In3AlAs2Sb2 [Cmm2], -0.5% uniaxial strain along [010]
functional: SevenNet-l3i5 (machine-learned potential)
lowest optical phonon at the zone centre (negative if imaginary): 41.33 cm⁻¹

ZnSnO3 [Amm2], on the lattice of ZnGeO3
functional: DFT-PBEsol
lowest optical phonon at the zone centre (negative if imaginary): -161.0 cm⁻¹

tetragonal BaZrO3 (barium zirconate) [I4/mcm, No. 140], ε_biax = -3% in the (001) plane
functional: DFT-PBEsol
lowest optical phonon at the zone centre (negative if imaginary): 112.7 cm⁻¹
mean electronic relative permittivity: 4.978
long-wavelength refractive index (mean over directions): 2.231
birefringence (extraordinary less ordinary index): 0.012
measured: unstrained BaZrO3 (Pm-3m): electronic permittivity = 4

tetragonal PdCo3Fe2 [P4mm, No. 99]
functional: DFT-PBEsol
lowest optical phonon at the zone centre (negative if imaginary): 103.6 cm⁻¹

half-Heusler IrNbGe
functional: DFT-PBEsol
lowest optical phonon at the zone centre (negative if imaginary): 200.0 cm⁻¹
mean lattice thermal conductivity at 300 K: 31.34 W/(m K)
mean lattice thermal conductivity at 300 K with a single isotope of each element: 32.95 W/(m K)

AlSbO4 [Cmcm]
functional: DFT-PBEsol
lowest optical phonon at the zone centre (negative if imaginary): 65.69 cm⁻¹

infinite-layer CuCaO2, ε_biax = +2% in the (100) plane
functional: SOGGA
lowest optical phonon at the zone centre (negative if imaginary): 74.91 cm⁻¹

rhombohedral Al5In2As4P3 [R3m, No. 160], ε_biax = +1% in the (0001) plane, all other strains zero
functional: DFT-PBEsol
lowest optical phonon at the zone centre (negative if imaginary): 33.50 cm⁻¹

triclinic Au2HPS4 [P1, No. 1]
functional: DFT-PBEsol
lowest optical phonon at the zone centre (negative if imaginary): 46.67 cm⁻¹
mean electronic relative permittivity: 6.384
long-wavelength refractive index (mean over directions): 2.527

tetragonal LiNaTeO4 [I-4, No. 82]
functional: PET-OMAD-S (machine-learned potential)
lowest optical phonon at the zone centre (negative if imaginary): 144.7 cm⁻¹

Mg2Ti2Pd [I4/mmm]
functional: PET-OMAD-S (machine-learned potential)
lowest optical phonon at the zone centre (negative if imaginary): 109.6 cm⁻¹

PtNi3 [R-3m]
functional: DFT (r2SCAN)
lowest optical phonon at the zone centre (negative if imaginary): 83.11 cm⁻¹

tetragonal SnPtRuSc [I-4m2, No. 119]
functional: hybrid DFT (HSE06)
lowest optical phonon at the zone centre (negative if imaginary): 120.7 cm⁻¹

rhombohedral Mo4Ti [R-3m, No. 166], fixed CrMo4 cell
functional: hybrid DFT (HSE06)
lowest optical phonon at the zone centre (negative if imaginary): 227.8 cm⁻¹

monoclinic Sn7C [Pm, No. 6], [001]–[010] shear strain: +3.6%
functional: SevenNet-l3i5 (machine-learned potential)
lowest optical phonon at the zone centre (negative if imaginary): 29.64 cm⁻¹

cubic ZnNiCoZr [F-43m, No. 216]
functional: optB88-vdW
lowest optical phonon at the zone centre (negative if imaginary): 152.1 cm⁻¹